the reaction CH2C(O)O* → CHC(O)O* + H* on Ru(10-11) by r2SCAN+rVV10//rev-vdW-DF2 (remark: the same calculation in rev-vdW-DF2 missed its lab check) => transition-state energy relative to the adsorbed reactant 0.81 eV
CCCH(O)O* → CCCHO* + O* on Mo(321) by r2SCAN+rVV10//rev-vdW-DF2 (remark: the same calculation in rev-vdW-DF2 missed its lab check) => transition-state energy relative to the adsorbed reactant 0.11 eV